Simulation summary

The vacancy–Ti complex (V_{O}–Ti_{Hf}) in baddeleyite-type HfO2 (charge -1, spin 1/2, on the O site with 3 Hf at a mean 2.08 Å, about C1 symmetry, nucleus: Hf with 7 O at 2.05 to 2.24 Å, 3.55 Å from the atom with the most spin) was studied in HSE (remark: hardly checked against measurements for such a metal; the isotropic part lacks core polarization), where its Hf-177 isotropic HFCC equals 7.04 MHz and its axial part (A∥ − A_iso)/2 of the ¹⁷⁷Hf hyperfine tensor equals -0.27 MHz.